Computed values

Task: estimate the r²SCAN result for Mg$_3$Ni$_8$In in R3m.
Answer: states at the Fermi level 0.87 per eV per atom

Task: estimate the r²SCAN result for YRuGa$_5$ in P4/mmm.
Answer: formation energy -0.52 eV/atom

Task: estimate the HSE result for Na$_2$NiNpO$_6$ in I4/mmm.
Answer: calculated least direct gap 1.93 eV and calculated band gap with spin-orbit coupling 1.77 eV

Q: What does r²SCAN give for ScNi$_6$Al$_6$ in Immm?
A: The states at the Fermi level per eV per atom of its element (Sc 3d) is 0.80, the states at the Fermi level per eV per atom of its element (Ni 3d) is 0.58 and the states at the Fermi level per eV per atom of its element (Al 3p) is 0.36.